transition-state theory on RPBE//r²SCAN+rVV10 predicts that the reaction Hf-N-H* + WF6 → Hf-N-WF5* + HF (next cycle's ligand exchange; following N-H* + HfCl4 → N-HfCl3* + HCl and then N-HfCl3* + NH3 → N-HfCl2(NH2)* + HCl and then N-HfCl2(NH2)* + NH3 → N-HfCl(NH2)2* + HCl and then N-HfCl(NH2)2* + NH3 → N-Hf(NH2)3* + HCl; the grafted Hf is bonded to one N and two NH2 of the surface) on (0001) surface of β-Si₃N₄ covered by 6.0 NH₂ and 6.0 NH per nm² (surface cell area 1.50 nm²) (remark: r2SCAN+rVV10 missed its lab check on barriers; other bonds change too) has a log10 k (s⁻¹) for barrier crossing starting from an intermediate, 100 °C of 5.3, a log10 k (s⁻¹) for barrier crossing starting from an intermediate, 200 °C of 7.0, a log10 k (s⁻¹) for barrier crossing starting from an intermediate, 300 °C of 8.2 and a log10 k (s⁻¹) for barrier crossing starting from an intermediate, 400 °C of 9.0.